1. pristine Ru(0001), surface Ru atom (bonded to H and 9 Ru; level with the adsorbate-free surface's top heavy atom; one of 2 alike) beside reacted HCOOH (split into CHO2 (on Ru) and H (on Ru)), surface coverage 0.99 nm⁻²: r2SCAN+rVV10 (remark: other products may be lower) ruthenium–hydrogen bond length 1.93 Å, d$_{min}$(Ru–Ru) 2.56 Å, longest Ru–Ru bond length 2.78 Å